| crystal | system | functional | remark | Arrhenius activation energy of the reaction from the adsorbed state (250 °C) [eV] | log10 of the rate constant of the reaction from the adsorbed state in s⁻¹ (250 °C) | log10 of the reverse rate constant in s⁻¹ (250 °C) | log10 of the forward rate per site in s⁻¹, ignoring the reverse reaction (250 °C) |
|---|---|---|---|---|---|---|---|
| amorphous SiO₂ with 4.1×10¹⁴ OH/cm² | reaction O-H* + Ru(tmm)(CO)3 → O-Ru(CO)3(tmm·H)* (Ru(tmm)(CO)3 = tricarbonyl(trimethylenemethane)ruthenium) at a full inhibitor layer of pivalic acid (bound by tBuCOOH + OH* → C5H9O2* + H2O; 2.8 per nm²), less one molecule per cell,, 1.45 nm² surface unit cell, gas-phase pressure of 10 Pa | transition-state theory on HSE06-D3(BJ)//r²SCAN+rVV10 | not checked against measurements; an unconfirmed saddle; one patch of a glass that a learned potential made; the slab has a lower form; with estimated vibrations | 1.61 | -2.7 | 1.2 | -9.9 |